DFT results

Compound	Space group	System	Method	Calculated bandgap energy [eV]	measured
MgCaS2	R-3m	-	GLLB-SC	5.04	-
ordered Cd0.75Hg0.25S0.5Se0.5	R3m	+2% biaxial strain in the (10-10) plane	DFT-HSE06	0.98	-
B5P4Sb	Imm2	-	r²SCAN+D3(BJ)	0.67	-
plumbous oxide	Pnma	-2% biaxial strain in the (100) plane	TASK	2.85	unstrained PbO (phase not stated): band gap = 2.8 eV
Ge3Si2C	I-4m2	-1% biaxial strain in the (001) plane	DFT-PBEsol	0.00	-
YAgSe2	C2/m	-	DFT-HSE06	2.65	-
K2BaSrI6	R3	-	DD-RSH-CAM	6.58	-
Ti2Sn	I4/mmm	+3.6% shear strain between [001] and [100]	DFT-HSE06	0.00	-
AcKSe2	R-3m	-3% biaxial strain in the (0001) plane	DFT-HSE06	3.13	-
Sc2Pd2LiAu	Amm2	-	HSE12s	0.00	-
ordered Mg0.75Hg0.25S0.75Se0.25	Cm	-	DFT-HSE06	2.52	-
WSTe	R3m	at 3 GPa	HSE06+D3(BJ)	0.90	-